Computed values

B2 RuTi (No. 221), +1.5% uniaxial strain parallel to [111] by r2SCAN → N(E) within ~0.2 eV of E_F 0.223 states/eV per atom, average Fermi velocity 7.389 10⁵ m/s, strain energy E_s 2.243 meV atom⁻¹, σ (uniaxial, tension positive) 3.470 GPa